{"compound": "Ca2 S1 Se3 Sr4 Te2", "space_group": "C2/m, #12", "method": "SG4", "excess enthalpy over a mechanical mixture of C2/m Ca6SSe3Te2 and C2/m Sr6SSe3Te2 [meV per atom]": 29.77}